First-principles data

- Hg2 Mg2 S3 Se1 (P3m1): r2SCAN theoretical minimum direct band gap 0.684 eV
- Cd4Mg2Se3STe2 (C2): r2SCAN directionally averaged hole effective mass (harmonic mean) 0.345 mₑ
- Cs2SrZn2Se3S (Cm): r2SCAN (remark: doubtful) directionally averaged hole effective mass (harmonic mean) 0.803 mₑ
- ZrVB4 (zirconium vanadium boride) (P6/mmm), (1+1) SL: rMS-RPBEl cell volume per atom 9.1 Å³ per atom
- intermetallic MgTaRh2 (I4/mmm): PBEsol cell volume per atom 15.0 Å³ per atom
- intermetallic LaNiBi2 (P4/nmm), in the LaPdBi2 lattice: LDA average DOS within approximately ±0.2 eV of the Fermi level 0.727 states/eV per atom
- In4As3Sb (R3m): LDA cell volume per atom 29.1 Å³ per atom
- Br2 Cl1 Y1 (C2/m): HSE06+D3 theoretical minimum direct band gap 5.311 eV
- Hg2 S1 Se3 Zn2 (R3m): Stillinger-Weber (force field) bulk modulus K 64 GPa
- Al1 As2 Ga2 N1 (Imm2): r2SCAN formation energy -0.42 eV/atom
- silver tantalate (AgTaO3) (R-3c): r2SCAN theoretical band gap 2.31 eV
- Au5Tl (Cmmm): r2SCAN theoretical density 17.54 g/cm^3, mean distance to the closest neighbouring atom 2.914 Å, lattice parameter a 4.199 Å, lattice parameter b 12.98 Å, cell length c 4.131 Å, ⟨dNN⟩ (Au site, 12-fold coordination) 2.979 Å
- intermetallic Sc3ZrCu2 (P4/mmm), -2.4% (001) biaxial strain: PET-OMat-S (machine-learned potential) lowest optical phonon frequency at Γ (imaginary shown as negative) 91.45 cm⁻¹
- As1 In3 P2 (P-3m1), uniaxial [0001] strain of +0.5%: r2SCAN room-temperature resistivity 46.4 uOhm cm
- LiBaN (lithium barium nitride) (P42/mmc): PET-OMat-S (machine-learned potential) (remark: without LO-TO splitting) highest Γ-point phonon frequency 493 cm⁻¹
- intermetallic LiTiRhSn (F-43m): PBEsol total (electronic + ionic) dielectric constant 32.8
- Cd4 S1 Se1 Te2 (P3m1): PET-OMAD-S (machine-learned potential) cell volume per atom 30.2 Å³ per atom
- Cu2 Ga2 Se1 Te3 (C2): HSE06 formation energy -0.47 eV/atom
- intermetallic HfCoZn (Cmcm), uniaxial [100] strain of +0.75%: PBEsol lowest optical phonon frequency at Γ (imaginary shown as negative) 118.9 cm⁻¹
- CsKNa2C4 (Pmm2): LDA cell volume per atom 19.9 Å³ per atom
- Al3 As1 N1 P1 (P3m1), +1% (11-20) biaxial strain, out-of-plane dimension fixed: TM elastic strain energy 2.474 meV atom⁻¹, average of the two in-plane principal stresses (tension taken as positive) 2.312 GPa
- La2PtCuGe2 (lanthanum platinum copper germanide) (P-6m2): PBEsol cell volume per atom 21.9 Å³ per atom
- ZrAuIn (P63mc): r2SCAN cell volume per atom 21.1 Å³ per atom
- Ca1 Ge1 Ni1 Si2 (I4mm): LDA cell volume per atom 16.0 Å³ per atom
- As1 H1 Mg1 Ra1 (P3m1): DD-r²SCANH theoretical band gap 2.99 eV
- intermetallic TaCoIrAl (Pmmm), in the TaRuIrAl lattice: HSE06 (remark: doubtful) lowest optical phonon frequency at Γ (imaginary shown as negative) 85.62 cm⁻¹
- intermetallic TiRu2Ni (P4/mmm): HSE03 theoretical band gap 0.00 eV
- RbNa2CuO2 (rubidium sodium copper oxide) (Pnnm): MACE-MPA-0 (machine-learned potential) formation energy -1.20 eV/atom
- Cd3 S1 Te3 Zn1 (R3m): LDA formation energy -0.42 eV/atom
- SrCoCu2O4 (strontium cobalt copper oxide) (P4/mmm): HSE06 net spin moment 0.27 μB per atom
- intermetallic Ni6Ga4AlSn (I4/mmm): r2SCAN average DOS within approximately ±0.4 eV of the Fermi level 0.367 states/eV per atom
- CaPt3B (calcium platinum boride) (P-6m2): PBEsol formation energy -0.73 eV/atom